According to rev-vdW-DF2, an ordered monolayer of the sulfonic acid C6H6O3S (R-SO3H → RSO3* + ½ H2, R = phenyl) on Ni(111) (clean surface) (4.81 molecules/nm², 2 per cell) (remark: not checked against measurements; uncertain by about 0.2 μB) has a coating-induced spin moment change of the ferromagnetic slab of 0.3 μB per molecule.